First-principles data

the reaction Ti(NH2)(Cp)* → Ti(Cp)* + NH2* on N/Ti-terminated TiN(100) was studied in r2SCAN+rVV10//rev-vdW-DF2 (remark: this method puts whole depositions too far uphill), where its reaction energy E<sub>rxn</sub>, non-interacting separate adsorbates equals 1.60 eV.

the step TaI<sub>2</sub>* + H* → TaI* + HI* on Al<sub>3</sub>Ta(110) with Al termination was studied in r2SCAN+rVV10//rev-vdW-DF2 (remark: this method puts whole depositions too far uphill), where its reaction energy E<sub>rxn</sub>, non-interacting separate adsorbates equals 2.03 eV.

Within r2SCAN+rVV10, the reaction Si-N + H2O → Si-OH + H-N of one molecule with one Si-N bond in a-Si<sub>4</sub>O<sub>5</sub>N<sub>2</sub> (at one 1.84 Å bond picked for a low transition state and for a low product, with the attacked Si bonded to 3 O and 1 N, and the leaving N to 3 Si at angles of 110° and 142° to the bond) (remark: this method missed its lab check on reaction energies; a learned potential made the glass) is found to have an energy change on reaction, starting from the free gas and the gas-free glass (negative when favoured) of -2.56 eV.

Within optB88-vdW//r2SCAN+rVV10, the reaction O-H* + RuCpEt(CO)2 → O-Ru(C5H5)(CO)2* + C2H6 (RuCpEt(CO)2 = dicarbonyl(cyclopentadienyl)(ethyl)ruthenium) on a-Al<sub>2</sub>O<sub>3</sub> with a surface OH coverage of 7.2 per nm² (1.11 nm² supercell) (remark: not checked against measurements; one patch of a glass that a learned potential made; the slab has a lower form) is found to have a final-state energy with products adsorbed, relative to reactants at infinite separation of -1.18 eV, a net reaction energy with reactants and products at infinite separation of -0.92 eV and a desorption energy of the gaseous by-product of 0.26 eV.

The reaction Ga-O + H2O → Ga-OH + H-O of one molecule with one Ga-O bond in a-Ga<sub>2</sub>O<sub>3</sub> (for one 1.79 Å Ga–O bond selected for low product energy, attacked Ga coordinated by 4 O, leaving O by 2 Ga, Ga–O–Ga angle 103°) was studied in rev-vdW-DF2 on r2SCAN+rVV10 geometries (remark: the same calculation in r2SCAN+rVV10 missed its lab check on reaction energies; a learned potential made the glass; other bonds change too; the search is unsure in glasses with a metal; the attacked bond doesn't fully break), where its energy change on reaction, starting from the free gas and the gas-free glass (negative when favoured) equals -1.10 eV.

Within ωB97M-V//r2SCAN+rVV10, the reaction SiH2(g) + H* → SiH3* (insertion in a surface bond) at a surface Si atom on Si(111):H (1.15 nm² surface cell) (remark: not checked against measurements; a structure isn't fully relaxed) is found to have an overall reaction energy, from the separated reactants to the product of -2.71 eV.

The reaction SiMe2(nOct)(NMe2) → C12H28NSi* + H* (by C-H scission; SiMe2(nOct)(NMe2) = (dimethylamino)dimethyl(octyl)silane) on bare W(110) (1.48 nm² cell) was studied in rev-vdW-DF2//r2SCAN+rVV10 (remark: not checked against measurements), where its reaction energy before product desorption, relative to the separated reactants, with the surface annealed equals -2.63 eV.

the surface reaction Mo(NH<sub>2</sub>)Br(ads) → Mo(NH<sub>2</sub>)(ads) + Br(ads) on the Mo/N-terminated (001) plane of β-Mo<sub>2</sub>N was studied in RPBE//rev-vdW-DF2 (remark: this method puts whole depositions too far uphill; the program warned about an electronic state), where its reaction energy E<sub>rxn</sub>, non-interacting separate adsorbates equals 0.69 eV.

Within rev-vdW-DF2, cleavage of hydrogen from surface-bound SiHCl<sub>3</sub>, with SiCl<sub>3</sub> and H both staying adsorbed, on NiSi<sub>2</sub>(111) terminated by silicon (remark: not checked against measurements) is found to have a reaction energy E<sub>rxn</sub>, non-interacting separate adsorbates of -0.80 eV.

Within RPBE//rev-vdW-DF2, the reaction Ta((CH3)3CN)(N(CH3)2)(NH)* → Ta((CH3)3CN)(HN(CH3)2)N* on N-terminated ε-TaN(10-11) (remark: this method puts whole depositions too far uphill) is found to have a reaction energy E<sub>rxn</sub>, non-interacting separate adsorbates of 0.66 eV.

Within r2SCAN+rVV10, the reaction N-H* + MoO2Cl2 → N-MoO2Cl* + HCl at a full inhibitor layer of benzoic acid (bound by PhCOOH + NH2* → C7H5O2* + NH3; 4.3 per nm²) on amorphous Si<sub>3</sub>N<sub>4</sub> with surface densities of 4.3 NH<sub>2</sub> and 4.3 NH per nm² (1.16 nm² supercell) (remark: not checked against measurements; its edge-sharing tetrahedra may be unusually reactive; one patch of a glass that a learned potential made; the slab has a lower form) is found to have a net reaction energy with reactants and products at infinite separation of 1.57 eV.

the decomposition of surface-bound H<sub>2</sub>O to surface-bound OH and hydrogen adatom on Ir(111) was studied in rev-vdW-DF2 (remark: not checked against measurements), where its reaction energy E<sub>rxn</sub>, non-interacting separate adsorbates equals 0.23 eV.

the decomposition of surface-bound CHCHCHCHC to surface-bound CCHCHCHC and hydrogen adatom on Ru(0001) was studied in RPBE//rev-vdW-DF2 (remark: not checked against measurements), where its reaction energy E<sub>rxn</sub>, non-interacting separate adsorbates equals -0.42 eV.

CH<sub>2</sub>N(ads) → HCN(ads) + H(ads) on NiSi(111) with mixed Ni/Si termination was studied in rev-vdW-DF2 (remark: not checked against measurements), where its reaction energy E<sub>rxn</sub>, non-interacting separate adsorbates equals -0.06 eV.

The reaction O-H* + Hf(MeCp)2Me2 → O-Hf(MeCp)2Me* + CH4 (Hf(MeCp)2Me2 = dimethylbis(methylcyclopentadienyl)hafnium) on a-TiO<sub>2</sub> with a surface OH coverage of 4.1 per nm² (1.46 nm² supercell) was studied in optB88-vdW//r2SCAN+rVV10 (remark: not checked against measurements; one patch of a glass that a learned potential made), where its final-state energy with products adsorbed, relative to reactants at infinite separation equals -3.41 eV, its net reaction energy with reactants and products at infinite separation equals -3.06 eV and its desorption energy of the gaseous by-product equals 0.35 eV.

the reaction COH* → OH* + C* on Si-terminated Mo3Si(110) was studied in optB88-vdW//rev-vdW-DF2 (remark: not checked against measurements), where its reaction energy E<sub>rxn</sub>, non-interacting separate adsorbates equals -0.47 eV.

Within RPBE//rev-vdW-DF2, the reaction CH3O* → HCHO* + H* on Ru/Si-terminated CsCl-type RuSi(110) (remark: not checked against measurements) is found to have a reaction energy E<sub>rxn</sub>, non-interacting separate adsorbates of 0.76 eV.

AlH(CH<sub>3</sub>)* dissociation to AlH* + CH<sub>3</sub>* on RuAl(100)-Al was studied in rev-vdW-DF2 (remark: this method puts whole depositions too far uphill), where its reaction energy E<sub>rxn</sub>, non-interacting separate adsorbates equals 0.14 eV.

The reaction O-H* + HfCl4 → O-HfCl3* + HCl (first ligand exchange) on hydroxylated bixbyite Y<sub>2</sub>O<sub>3</sub>(111), OH_br density = 3.1 nm⁻² (br = bridging) (1.94 nm² surface cell) was studied in RPBE//r2SCAN+rVV10 (remark: not checked against measurements; other bonds change too), where its net reaction energy including product desorption, from separated reactants to separated products equals -0.40 eV, its reaction energy excluding product desorption (separated reactants to adsorbed products) equals -0.42 eV and its desorption energy of the gaseous product equals 0.01 eV.

Within optB88-vdW//r2SCAN+rVV10, the reaction TaCl5 → TaCl4* + Cl* on bare (111) face of copper (0.88 nm² supercell) (remark: not checked against measurements) is found to have a reaction energy before product desorption, relative to the separated reactants, with the surface annealed of -1.35 eV.

Within RPBE//r2SCAN+rVV10, the reaction H* + H* → H2(g) (recombinative desorption) at neighbouring atoms of two dimers in one row (Si-H and Si-H) on otherwise clean Si<sub>0.75</sub>Ge<sub>0.25</sub>(001)-2×1 (2.41 nm² surface cell) (remark: not checked against measurements; one random arrangement of the alloy) is found to have an energy of reaction to the separated products of 1.39 eV, a reaction energy to the adsorbed products, before desorption of 1.42 eV and a desorption energy of the gaseous product of -0.03 eV.

The reaction O-H* + HfCp2Me2 → O-Hf(C5H5)2Me* + CH4 (HfCp2Me2 = bis(cyclopentadienyl)dimethylhafnium) at a full inhibitor layer of acetylacetone (enol) (bound by Hacac + OH* → C5H7O2* + H2O; 3.3 per nm²) on a-HfO<sub>2</sub> with a surface OH coverage of 6.7 per nm² (1.19 nm² supercell) was studied in r2SCAN+rVV10 (remark: not checked against measurements; a spectator ligand has slipped on or left its metal; a surface atom is drawn up, over an unknown barrier; one patch of a glass that a learned potential made), where its final-state energy with products adsorbed, relative to reactants at infinite separation equals 0.20 eV.

The reaction Ru(dmbd)(CO)3 → Ru(dmbd)(CO)2* + CO* (Ru(dmbd)(CO)3 = tricarbonyl(2,3-dimethylbutadiene)ruthenium) on bare (111) face of platinum (1.07 nm² supercell) was studied in optB88-vdW//r2SCAN+rVV10 (remark: not checked against measurements; its electronic state is in doubt), where its reaction energy before product desorption, relative to the separated reactants, with the surface annealed equals -3.55 eV.

The reaction Ru(dmbd)(CO)3 → C9H9O3Ru* + H* (by C-H scission, on the surface's metal atoms; Ru(dmbd)(CO)3 = tricarbonyl(2,3-dimethylbutadiene)ruthenium) on Mo(110), with half a layer of O in threefold hollows (2×1) (1.12 nm² cell) was studied in RPBE//r2SCAN+rVV10 (remark: not checked against measurements), where its final-state energy with products adsorbed, relative to reactants at infinite separation equals 2.21 eV.